DFT results

crystal & symmetry & theory & formation enthalpy [eV per atom] \\
\hline
MnCo6Sb & P-6m2 & r2SCAN meta-GGA & 0.18 \\
Fe₈Ba₃Ge₂As₆ & Amm2, no. 38 & DFT (PBE) & -0.38 \\